rhombohedral AgGaTe2 (space group R-3m)
functional: r2SCAN meta-GGA
density of electronic states g(E) within roughly 0.2 eV on either side of the Fermi level: 0.501 states/eV per atom
average electron speed at the Fermi level: 6.345 10⁵ m/s
Drude ħω_p (rms average over x, y and z): 5.027 eV
basal-plane Drude plasma energy ħω_p: 5.107 eV
c-axis Drude plasma frequency: 4.865 eV
direction-averaged resistivity scaling figure of merit (ρ_0λ): 13.55 10⁻¹⁶ Ω m²